| crystal | symmetry | system | theory | mean atomic volume [Å3/atom] |
|---|---|---|---|---|
| LaTiPt₂Ga | I4̄m2 | - | PET-MAD-S 1.6 (machine-learned potential) | 20 |
| Cd5OSe4 | I-4m2 | - | LDA | 24 |
| Ba₂Ir₂CuRhB₄ | C222 | - | r2SCAN+rVV10 | 17 |
| InAl₃P₂As₂ | R3m | (0001) plane strained biaxially by +1% | r2SCAN-L | 23 |
| Ga3Al3P2As4 | P3m1 | - | optPBE-vdW | 23 |
| MgHfN₂ | R3̄m | - | SCAN | 11 |
| ordered RbCl₀.₂₅Br₀.₇₅ | Pm3̄m | uniaxial [110] strain of +1.2% | PBEsol+D3(BJ) | 37 |
| SrAuAg | P-6m2 | - | r2SCAN | 26 |